{"compound": "LaPdCuLi intermetallic", "space_group": "R3m", "system": "sheared by +3.6% between the [11-20] and [1-100] axes", "method": "r²SCAN", "mean distance to the closest neighbouring atom [angstrom]": 2.646, "shortest Li–X distance (X in the first shell) [angstrom]": 2.529, "maximum distance from Li to its first-shell neighbors [angstrom]": 2.606}